DFT-HSE06 gives the (110) surface plane of Ru4IrNiAl4 (space group P4mm, No. 99) (thickness t = 6.2 Å) a work function of 4.96 eV. DFT (LDA) gives the (110) surface plane of FeCo4Al3 (space group P4/mmm, No. 123) (thickness t = 10.0 Å) a work function of 4.92 eV.